DFT results

PBEsol run on tetragonal CuSi2Zr (space group P4/nmm), substitutional gallium on the silicon site (4-fold site), site fraction 1/16 finished: substitution energy E_sub = 0.69 eV
rev-vdW-DF2 run on trigonal As2Ge2Te5 (space group P-3m1), substitutional indium on the germanium site, site fraction 1/8 (remark: doubtful) finished: substitution energy E_sub = -0.24 eV
PBEsol run on anatase-type ZrO2 (space group I41/amd), Nb substituting for Zr, 1 in 10 finished: substitution energy E_sub = 3.29 eV
PBEsol run on GePtS2Se2, Cl substituting for Se in a sheet, 1 in 12 (remark: doubtful) finished: substitution energy E_sub = 0.17 eV
LDA run on trigonal C3Si (space group P3m1), substitutional arsenic on the silicon site, site fraction 1/9 (remark: doubtful: it includes the strain energy of another functional's geometry) finished: substitution energy E_sub = 3.69 eV
MACE-MPA-0 (machine-learned potential) run on orthorhombic copper aluminum diselenide (CuAlSe2) (space group Amm2), substitutional indium on the aluminum site, site fraction 1/9 (remark: doubtful: it includes the strain energy of another functional's geometry) finished: substitution energy E_sub = 0.56 eV
LDA run on tetragonal As4La3Y (space group I4/mmm), substitutional scandium on the yttrium site, site fraction 1/4 finished: substitution energy E_sub = 0.90 eV
SevenNet-l3i5 (machine-learned potential) run on trigonal AlGaInP3 (space group P3m1), substitutional silicon on the aluminum site (site 1 of 2), site fraction 1/6 finished: substitution energy E_sub = 1.04 eV
LDA run on monoclinic hafnium trialuminide (HfAl3) (space group C2/m), substitutional silicon on the aluminum site (site 1 of 3), site fraction 1/24 (remark: doubtful: it includes the strain energy of another functional's geometry) finished: substitution energy E_sub = -0.01 eV
PBE run on monoclinic Al6CuIrMo (space group Cm), substitutional lithium on the copper site, site fraction 1/4 (remark: doubtful: it includes the strain energy of another functional's geometry) finished: substitution energy E_sub = 1.18 eV
SevenNet-0 (machine-learned potential) run on monoclinic GeN4Si2 (space group P21/m), substitutional antimony on the germanium site, site fraction 1/4 finished: substitution energy E_sub = 2.69 eV
PET-OMAD-S (machine-learned potential) run on W2MoSi6 (space group Fmmm), Ge substituting for Si (next to 3 Mo, 5 Si and 2 W), 1 in 18 finished: substitution energy E_sub = 0.67 eV
PBEsol run on rhombohedral BeMg2S5Zn2 (space group R3m), substitutional antimony on the sulfur site (next to 1 Be and 3 Zn), site fraction 1/20 finished: substitution energy E_sub = 3.48 eV
PBEsol run on SnGe2SeTe2 (space group P3m1), As substituting for Se, 1 in 4 finished: substitution energy E_sub = 0.80 eV
PET-OMat-S (machine-learned potential) run on orthorhombic C5GeSi6 (space group Pmm2), substitutional indium on the silicon site (site 3 of 4), site fraction 1/24 finished: substitution energy E_sub = 2.40 eV
PBE+D3(BJ) run on trigonal ordered GaSe0.75S0.25 (space group P3m1), substitutional silicon on the gallium site (site 1 of 4), site fraction 1/16 finished: substitution energy E_sub = 1.61 eV
PBEsol run on kesterite-type copper zinc silicon selenide, substitutional indium on the zinc site, site fraction 1/4 finished: substitution energy E_sub = 1.45 eV
MACE-MPA-0+D3(BJ) (machine-learned potential) run on tetragonal Al2GaN3 (space group I4/mmm), substitutional carbon on the nitrogen site (next to 2 Al and 4 Ga), site fraction 1/15 finished: substitution energy E_sub = 2.85 eV
LDA run on rhombohedral CHfNNb (space group R3m), substitutional zirconium on the hafnium site, site fraction 1/7 finished: substitution energy E_sub = 0.17 eV
r2SCAN run on hcp aluminum, substitutional indium atom, site fraction 1/48 finished: substitution energy E_sub = 0.93 eV
PBEsol run on rhombohedral ordered Mg0.75Zn0.25O (space group R-3m), substitutional hydrogen on the oxygen site (next to 3 Mg and 3 Zn), site fraction 1/16 finished: substitution energy E_sub = 6.16 eV
TPSS run on tetragonal C2HfNb (space group P4/mmm), substitutional tantalum on the hafnium site, site fraction 1/8 (remark: doubtful: it includes the strain energy of another functional's geometry) finished: substitution energy E_sub = 0.75 eV
PBE run on monoclinic MgO6Zn5 (space group Cm), substitutional indium on the zinc site (site 1 of 5), site fraction 1/15 (remark: doubtful: it includes the strain energy of another functional's geometry) finished: substitution energy E_sub = 1.09 eV
PET-OMat-S (machine-learned potential) run on orthorhombic ordered Hf0.5Ti0.5C (space group Pmmn), substitutional molybdenum on the titanium site, site fraction 1/8 finished: substitution energy E_sub = 1.19 eV